DFT results

1. amorphous In-Ga-Zn oxide (In:Ga:Zn = 3:1:1), In atom (bonded to 5 O; 3.35 Å from the defect) at interstitial H (charge +1; as a hydroxyl; nearest metals In at 2.6 Å, In at 2.7 Å, Zn at 2.9 Å, In at 2.9 Å and In at 3.1 Å): DFT (r2SCAN) (remark: not checked against measurements; a learned potential made the glass; without the cell's charged background, about 0.2 eV higher per unit of positive charge; with the core hole its sign may differ) initial-state ΔBE(In 1s) vs. the In mean in the defect-free film 0.19 eV, initial-state In 1s core-level binding energy shift relative to the same atom in the defect-free structure 0.02 eV
2. amorphous indium gallium zinc oxide with an atomic ratio of In:Ga:Zn = 5:1:3, In atom (bonded to 5 O; 3.85 Å from the defect) at an O vacancy holding one H (charge +1; as H on metal; the missing O was bonded to 3 In and 1 Zn; nearest metals In at 2.0 Å, In at 2.4 Å, In at 2.5 Å, Zn at 2.9 Å and In at 3.4 Å): DFT (r2SCAN) (remark: not checked against measurements; a learned potential made the glass; the structure isn't a minimum in HSE06; without the cell's charged background, about 0.2 eV higher per unit of positive charge; with the core hole its sign may differ) initial-state ΔBE(In 1s) vs. the In mean in the defect-free film 0.49 eV, initial-state In 1s core-level binding energy shift relative to the same atom in the defect-free structure -0.06 eV
3. amorphous indium gallium zinc oxide with an atomic ratio of In:Ga:Zn = 10:1:1, In atom (bonded to 6 O; 3.24 Å from the defect) at interstitial H (charge -1; as H on metal; nearest metals In at 1.9 Å, In at 2.0 Å, Ga at 2.8 Å, Ga at 3.0 Å and In at 3.1 Å): DFT (r2SCAN) (remark: not checked against measurements; a learned potential made the glass; usually not the lowest form at this charge; without the cell's charged background, about 0.2 eV higher per unit of positive charge; with the core hole its sign may differ) initial-state ΔBE(In 1s) vs. the In mean in the defect-free film -0.11 eV, initial-state In 1s core-level binding energy shift relative to the same atom in the defect-free structure -0.10 eV
4. amorphous indium gallium zinc oxide with an atomic ratio of In:Ga:Zn = 2:1:1, In atom (bonded to 6 O; 3.91 Å from the defect) at interstitial H (charge -1; as a hydroxyl; nearest metals Ga at 2.4 Å, Ga at 2.7 Å, In at 2.7 Å, Ga at 2.8 Å and Ga at 3.1 Å): DFT (r2SCAN) (remark: not checked against measurements; a learned potential made the glass; the structure isn't a minimum in HSE06; it may ionize in a larger cell; metals trap two of the electrons, and in HSE06 such forms are almost never as stable as charge +1; without the cell's charged background, about 0.2 eV higher per unit of positive charge; with the core hole its sign may differ) initial-state ΔBE(In 1s) vs. the In mean in the defect-free film -0.01 eV, initial-state In 1s core-level binding energy shift relative to the same atom in the defect-free structure -0.28 eV